O vacancy near the interface of amorphous SiO2 on one-layer MoS2, at a depth of 3.5 Å in amorphous SiO2 from interface 2, 2-fold coordinated by Si | TASK (remark: one site in one model; includes a wider rearrangement of the stack; not converged with the cell's size; the same calculation in HSE06 missed its lab check) | transition level above valence band of monolayer MoS2 (+2/0): 0.21 eV
S_O near the a-Al2O3/monolayer MoS2 interface, at a depth of 3.6 Å in amorphous Al2O3 from interface 1, 3-fold coordinated by Al | r2SCAN+rVV10 (remark: one site in one model; a metastable level in HSE06; not converged with the cell's size; the same calculation in HSE06 missed its lab check) | transition level above valence band of monolayer MoS2 (+1/0): 0.32 eV